Calculated properties

r²SCAN+rVV10 run on orthorhombic In5As2PSO2 (space group Pmm2) (remark: doubtful: the cell and its end members may not have kept one structure) finished: In5As3SO2–In5P3SO2 mixing energy (Pmm2 endmembers as reference) = 2.644 meV atom⁻¹
r²SCAN+rVV10 run on orthorhombic In5AsP2SO2 (space group Pmm2) (remark: doubtful: the cell and its end members may not have kept one structure) finished: In5As3SO2–In5P3SO2 mixing energy (Pmm2 endmembers as reference) = 0.619 meV atom⁻¹